corundum (Al2O3), Mn interstitial defect (Mn_i), charge state +3, 2 unpaired electrons / DFT (r2SCAN) / Mn–O distance to the 6 nearest O neighbors 1.91 Å / longitudinal force constant ΦL(Mn–O) for the 6 O atoms nearest to Mn 11.3 eV/Å² / Mn–Al distance to the 2 nearest Al neighbors 2.26 Å / longitudinal force constant ΦL(Mn–Al) for the 2 Al atoms nearest to Mn 10.6 eV/Å²
In–Sb bond oxidation in In(OH)2(H2O)-SbH2 (InSb cluster model) by aqueous Br2, stepwise oxidative pathway, 1 M etchant, 3 added explicit waters / LC-ωPBE-D3(BJ)/SMD//B3LYP-D4 (remark: this method missed its lab check; the change with temperature is unreliable; the metal has fewer neighbors than in many solids, so may react far more easily than its film; the metal may hold too few waters; ωB97M-V's barriers on metals are below measured ones) / log10 of the Eyring rate constant per bond (s⁻¹) at 80 °C and 1 M etchant 8.2
free-standing rutile (P42/mnm) TiO2(110) slab with 6 cation layers, 2 × 1 lateral supercell, no passivation, Nd_Ti ×2 and V_O ×1 per 38 Å² cell, dopants in the outermost cation plane / one-shot HSE06 on r²SCAN+rVV10 orbitals and geometries (remark: not checked against measurements) / solution energy (taking up hexagonal Nd2O3 and giving off rutile TiO2) 0.263 eV per Nd
clean Si0.5Ge0.5(001)-2×1, band of the bend of SiH bonded to two Ge and Si (the higher in wavenumber of 2 such; one mode per cell) at the reacting site after the step BH3(g) → BH2* + H* (at the two atoms of one dimer (bare Si and bare Si)), 2.5 nm² supercell / r²SCAN+rVV10 (remark: not checked against measurements; the product may have lower forms) / IR intensity per cell from the dynamic dipole normal to the surface 0.0 km/mol
NiSi2 in Fm-3m, cubic, Fe-on-Si substitution (Fe_Si) / PBEsol on r²SCAN geometries (remark: not checked against measurements) / Fe impurity formation energy, referenced to bulk Fe and bulk Si 0.30 eV
tetragonal BaTiO3 in P4mm, Ca on Ti's site / DD-RSH-CAM (remark: the perfect host is probably unstable at 0 K; a charge may not be stable) / emission bandwidth at 300 K for electron capture by a center of charge -1 0.68 eV
pristine Re(0001), ordered monolayer of the thiol C6H6S (R-SH → RS* + ½ H2, R = phenyl), packing density 4.36 molecules/nm², 2 per supercell / r²SCAN+rVV10 on rev-vdW-DF2 geometries (remark: this kind of calculation missed its lab check; such changes were mostly too negative) / Φ_coated − Φ_uncoated -1.79 eV
the gas-phase protolysis Hf(OH)3Cl + H2O → Hf(OH)4 + HCl / transition-state theory with Eckart tunneling on PW6B95-D3(BJ)//ωB97X-D3(BJ) (remark: the same calculation in ωB97M-V missed its lab check on rates) / log10(k∞/cm³ molecule⁻¹ s⁻¹) at 100 °C -17.1 / log10(k∞/cm³ molecule⁻¹ s⁻¹) at 200 °C -16.3 / log10(k∞/cm³ molecule⁻¹ s⁻¹) at 300 °C -15.7 / log10(k∞/cm³ molecule⁻¹ s⁻¹) at 400 °C -15.3
ligand redistribution ZrH2Cl2(g) + SiH4(g) → ZrH3Cl(g) + SiH3Cl(g) / PW6B95-D3(BJ)//ωB97X-D3(BJ) (remark: not checked against measurements; the saddle lies below the separated products) / singlet TS enthalpy relative to isolated reactants (T = 298 K) 88.8 kJ mol⁻¹
the reaction CH3CH2I* → C2H5* + I* on Ru(0001) precovered with 4.9 C2H5 per nm², 1.02 nm² cell / r²SCAN+rVV10//rev-vdW-DF2 (remark: the same calculation in rev-vdW-DF2 missed its lab check on clean surfaces' barriers; the layer has a lower arrangement that the search missed; the program warned about an electronic state; the search may have missed a lower arrangement of the layer; any barrier to entering the layer is left out) / saddle-point energy with respect to the gaseous reactant -0.75 eV
antipolar o-HfO2 (Pbca) with 6.25% Y cation substitution compensated by 1.56% vacancies on the O sublattice, in-plane lattice fixed to the polar phase's (001) plane at 0% biaxial strain, most stable orientation of this phase, one Hf30Y2O63 special quasirandom structure / DFT (r2SCAN) (remark: not checked against measurements) / shortest lattice parameter of the pseudocubic cell 5.046 Å / bpc (apc ≤ bpc ≤ cpc) 5.077 Å / largest pseudocubic lattice parameter 5.261 Å
Ge(110), with one F on each top Ge atom, etch step (*Ge)GeF3 + H(g) → *Ge• + GeHF3(g) (H• breaking the last Ge-Ge back bond; once the site has reacted with 2 F2), 1.36 nm² cell / HSE06-D3(BJ)//r²SCAN+rVV10 (remark: this method missed its lab check on barriers; a barrierless path may exist; its electronic state is in doubt; semilocal DFT tends to lower or remove radicals' barriers) / intrinsic barrier from the adsorbed state 0.62 eV / transition-state energy relative to the separated reactants 0.60 eV
GaN(10-10) fully covered with Ga–NH2 and N–H groups (one adsorbate per top-layer Ga or N), band of the Ga-N stretch of NH2 bonded to Ga (4 modes per cell) at the reacting site before the step N-H* + HfCl4 → N-HfCl3* + HCl, 1.0 nm² supercell / DFT-PBEsol (remark: not checked against measurements) / IR intensity per cell from the dynamic dipole normal to the surface 58 km/mol
pristine Mo(110), N atom (bonded to 2 C and Si, and to Mo of the surface) of intact adsorbed SiH3(NMe2), θ = 0.89 nm⁻² / r²SCAN ΔSCF on r²SCAN+rVV10 geometries (remark: not checked against measurements; at best metastable, as a reacted form is lower) / core-level N 1s binding-energy shift (relative to N bonded to 2 C and Si in gaseous SiH3(NMe2), after adding the adsorbate-free surface's work function) -0.86 eV / initial-state part of the N 1s shift (relative to N bonded to 2 C and Si in gaseous SiH3(NMe2), after adding the adsorbate-free surface's work function) 1.93 eV / final-state (screening) part of the N 1s shift (relative to N bonded to 2 C and Si in gaseous SiH3(NMe2), after adding the adsorbate-free surface's work function) -2.79 eV
α-cristobalite SiO2(101) with a single-silanol density of 4.9 nm⁻², reaction O-SiH3* + glycol → O-SiH2(OCH2CH2OH)* + H2 (co-reactant's ligand exchange; following O-H* + SiH3(NiPr2) → O-SiH3* + HNiPr2; the grafted Si is bonded to one O of the surface), 1.63 nm² surface cell / RPBE//r²SCAN+rVV10 (remark: not checked against measurements) / pre-reaction adsorption energy (negative = energetically favorable) -0.23 eV / reaction energy from separated reactants to separated products -0.93 eV / final-state energy with the by-product desorbed, referenced to the isolated reactants (best site found) -0.85 eV / ΔE (separated reactants → adsorbed products, before desorption) -0.91 eV / energy cost of releasing the product molecule from the surface into the gas phase -0.02 eV
GaAs, Ta interstitial defect (Ta_i), within the relaxation time approximation at 300 K, 1 × 10^20 defects per cm^3, each with charge +2 and 3 unpaired electrons, no scattering by free carriers / r²SCAN + T-matrix and Boltzmann transport (remark: this method missed its lab check on dopants that give free carriers; the defect's scattering is probably a little low; leaves out scattering by the defect's spin or reorientation) / cut-off frequency below which phonon modes account for 50% of the lattice heat conduction 1.4 THz / phonon mean free path Λ corresponding to a normalized cumulative thermal conductivity of 50% 150 nm